DFT results

ZrSiC2 [P3m1, no. 156], -0.75% biaxial strain in the (0001) plane / MACE-MPA-0 (machine-learned potential) / strain energy 0.965 meV per atom / half-trace of the in-plane stress tensor (compression negative) -1.532 GPa
NiMo [Pm-3m, no. 221] / GGA-PBEsol (remark: doubtful: the cell is unstable against strain in DFT) / single-crystal elastic constant C11 120.9 GPa / single-crystal elastic constant C12 324.5 GPa / single-crystal elastic constant C44 89.95 GPa
BaIrRhO6 [P-31c, no. 163] / MACE-MPA-0 (machine-learned potential) / shear modulus (VRH average) 27.61 GPa / VRH-averaged elastic modulus E 74.44 GPa / maximum phonon frequency at Γ (simulation cell) 597.6 cm-1 / ΔE relative to the P312 configuration 0.420 meV per atom / Hill-averaged Poisson ratio 0.348 / longitudinal wave velocity of the polycrystalline aggregate 4.377 km s⁻¹
ordered AlP0.625As0.375 [Amm2, no. 38], on the lattice of Al8P5Sb3 / HSE06 / polycrystalline shear wave velocity 4.179 km s⁻¹ / θ_D^el 478.6 K
SnHgS2 [P3m1, no. 156] / PET-OMat-S (machine-learned potential) / volume 30.8 Å^3/atom
Ta4Pd3Au [Pm, no. 6], +0.5% biaxial strain in the (100) plane / r²SCAN / unit-cell parameter a 5.309 Å / lattice parameter b 4.624 Å / c 5.499 Å / calculated density 15.26 g/cm^3 / nearest-neighbor distance averaged over all atoms 2.673 Å / shortest Au–X distance (X in the first shell) 2.707 Å
BaGe2 [P-3m1] / WC / density of states within about 0.2 eV of the Fermi energy 0.095 states/eV per atom
GaBPAs [R3m] / HSE06 / calculated band gap 0.70 eV
ordered Zr1.5Ti0.5HfGe2 [Amm2, no. 38] / r2SCAN+rVV10 / heat of formation -0.84 eV atom⁻¹
PbCrF4 [C2/m, no. 12] / optPBE-vdW / magnetization M 0.67 μ_B/atom
PbHg2STe2 [P3m1, no. 156] / vdW-DF-cx / volume 32.6 Å^3/atom
Al4InGaP4As2 [Cm, no. 8], +3% uniaxial strain along [001] / MACE-MPA-0 (machine-learned potential) / volume 22.7 Å^3/atom
MnB2 [P6/mmm] / PET-OMat-S (machine-learned potential) / heat of formation -0.28 eV atom⁻¹; vs experiment: formation enthalpy -94.14 kJ/mol (298 K)
V2CrN [P63/mmc, no. 194] / PET-OMat-S (machine-learned potential) / lowest zone-center optical phonon frequency (negative if imaginary) -111.3 cm-1
CO2-III, +1.5% biaxial strain in the (010) plane / HSE06+D3 / unit-cell parameter a 5.664 Å / lattice parameter b 4.917 Å / c 6.661 Å / calculated density 1.576 g/cm^3 / nearest-neighbor distance averaged over all atoms 1.162 Å / shortest C–X distance (X in the first shell) 1.162 Å; vs experiment: unstrained CO2 (dry ice, Pa-3): density 1560 kg/m³, or 1.56 g/cm³
TaW4CrN6 [P-6m2, no. 187] / MACE-MPA-0 (machine-learned potential) / lowest zone-center optical phonon frequency (negative if imaginary) 50.41 cm-1
Co2AgS4 [Fd-3m, no. 227] / GGA-PBEsol / heat of formation -0.43 eV atom⁻¹
HgCl2 [Pnma], +4.5% biaxial strain in the (100) plane, other dimensions held / HSE06+D3 / calculated smallest valence-to-conduction band gap at the same k-point 4.507 eV / strain energy 5.646 meV per atom / half-trace of the in-plane stress tensor (compression negative) 0.644 GPa; vs experiment: unstrained HgCl2 (Pnma): band gap 4.4 eV
ordered HgS0.2Te0.8 [Imm2, no. 44], +2% biaxial strain in the (010) plane / r²SCAN / strain energy 5.596 meV per atom / half-trace of the in-plane stress tensor (compression negative) 1.329 GPa
Nb2TaSiGe5 [C2, no. 5] / HSE06 / heat of formation -0.40 eV atom⁻¹
VNi3 [P63/mmc, no. 194] / HSE06 (remark: doubtful: a missing or small moment may come from starting with too little spin, or none) / heat of formation -0.09 eV atom⁻¹
C28H14S2 [P-1, no. 2] / PBEsol+D3(BJ) (remark: doubtful) / average electron effective mass 8.58 m_0
MnPt2PdCo2 [P4mm] / rVV10 / heat of formation -0.03 eV atom⁻¹
PbSn4CdSe6 [P2/m] / MS-PBEl / volume 27.1 Å^3/atom